Within PET-OMat-S (machine-learned potential), In5SnSb3Te [P1] (-3.6% uniaxial strain along [010]) (remark: without LO-TO splitting) is found to have a highest Γ-point phonon frequency of 178 1/cm.
Within LDA (VWN), Cl<sub>2</sub>IRb [R-3m, #166] is found to have an electron effective mass m* of 0.80 m_0.
Within r2SCAN+D3(BJ)-ATM, AuCs<sub>2</sub>CuSe<sub>2</sub> [C2/m, #12] is found to have a volume per atom of 37.4 Å3/atom.
Within DFT (r2SCAN), Ga<sub>3</sub>InSe<sub>2</sub>Y<sub>4</sub> [Pm, #6] is found to have an average distance from Ga to its 3 nearest neighbors of 2.504 Å and an average distance from In to its 3 nearest neighbors of 2.581 Å.
Within OFR2, AgIn<sub>2</sub> [R-3m, #166] is found to have a ΔE<sub>f</sub> of 0.05 eV per atom.
Within hybrid DFT (HSE06), Au<sub>6</sub>GaHf [P4/mmm, #123] is found to have a calculated electronic band gap of 0.00 eV.
Within PBEsol+DMFT, rutile MoO2 [P42/mnm] (+1.2% shear strain between [110] and [001]) is found to have a largest local d moment surviving at long times in the paramagnet of 1.654 Bohr magnetons and a largest instantaneous d-shell moment m<sub>inst</sub> of 2.139 Bohr magnetons.
CsCu [Pm-3m, #221] (using the CsAu cell parameters) was studied in WC, where its calculated electronic band gap equals 0.00 eV.